[DFT (r2SCAN)] In3IrY3Si2 in No. 189: field gradient Vzz (Si) = -3.21 ×10²¹ V/m², field gradient's asymmetry (Si) = 0.00
[r2SCAN+rVV10] ReAg3Cl7 in No. 8: field gradient Vzz (Re) = -8.69 ×10²¹ V/m², field gradient's asymmetry (Re) = 0.22, quadrupole coupling size (Re) = 408 MHz, highest NQR line (Re) = 121 MHz
[DFT (r2SCAN)] AlCo3Y2 in No. 194: field gradient Vzz (Al) = -0.29 ×10²¹ V/m², field gradient's asymmetry (Al) = 0.00, quadrupole coupling size (Al) = 1.04 MHz, highest NQR line (Al) = 0.312 MHz
[DFT (r2SCAN)] MnCaOS in No. 186: field gradient Vzz (Ca) = 4.03 ×10²¹ V/m², field gradient's asymmetry (Ca) = 0.01, quadrupole coupling size (Ca) = 3.97 MHz, highest NQR line (Ca) = 0.851 MHz, field gradient Vzz (Mn) = -6.97 ×10²¹ V/m², field gradient's asymmetry (Mn) = 0.12
[r2SCAN+rVV10] Fe2K3Se4 in No. 62: field gradient Vzz (Fe) = 7.52 ×10²¹ V/m², field gradient's asymmetry (Fe) = 0.55
[r2SCAN+rVV10] IrRbCl6 in No. 166: field gradient Vzz (Rb) = -1.97 ×10²¹ V/m², field gradient's asymmetry (Rb) = 0.00, quadrupole coupling size (Rb) = 6.37 MHz, highest NQR line (Rb) = 3.18 MHz, field gradient Vzz (Cl) = 21.7 ×10²¹ V/m², field gradient's asymmetry (Cl) = 0.34
[DFT (r2SCAN)] Pd3S2 in No. 15: field gradient Vzz (S) = -3.96 ×10²¹ V/m², field gradient's asymmetry (S) = 0.62, quadrupole coupling size (S) = 6.64 MHz, highest NQR line (S) = 3.53 MHz
[r2SCAN+rVV10] Ga2HgSe2 in No. 166: field gradient Vzz (Ga) = -8.76 ×10²¹ V/m², field gradient's asymmetry (Ga) = 0.00, quadrupole coupling size (Ga) = 36.2 MHz, highest NQR line (Ga) = 18.1 MHz, field gradient Vzz (Se) = -9.28 ×10²¹ V/m², field gradient's asymmetry (Se) = 0.00
[DFT (r2SCAN)] Fe2GdGeP in No. 107: field gradient Vzz (Ge) = 9.61 ×10²¹ V/m², field gradient's asymmetry (Ge) = 0.27, quadrupole coupling size (Ge) = 45.5 MHz, highest NQR line (Ge) = 7.54 MHz, field gradient Vzz (P) = 5.39 ×10²¹ V/m², field gradient's asymmetry (P) = 0.17
[DFT (r2SCAN)] Zr2HfC3 in No. 164: field gradient Vzz (Hf) = 0.40 ×10²¹ V/m², field gradient's asymmetry (Hf) = 0.00, quadrupole coupling size (Hf) = 32.7 MHz, highest NQR line (Hf) = 7.01 MHz, field gradient Vzz (Zr) = -0.09 ×10²¹ V/m², field gradient's asymmetry (Zr) = 0.00
[DFT (r2SCAN)] CuMnY2C in No. 123: field gradient Vzz (Y) = -19.0 ×10²¹ V/m², field gradient's asymmetry (Y) = 0.19, field gradient Vzz (Mn) = -20.0 ×10²¹ V/m², field gradient's asymmetry (Mn) = 0.00, quadrupole coupling size (Mn) = 159 MHz, highest NQR line (Mn) = 47.8 MHz
[DFT (r2SCAN)] RuW2Ta8 in No. 12: field gradient Vzz (W) = 5.39 ×10²¹ V/m², field gradient's asymmetry (W) = 0.07, field gradient Vzz (Ru) = 2.24 ×10²¹ V/m², field gradient's asymmetry (Ru) = 0.30, quadrupole coupling size (Ru) = 24.9 MHz, highest NQR line (Ru) = 7.34 MHz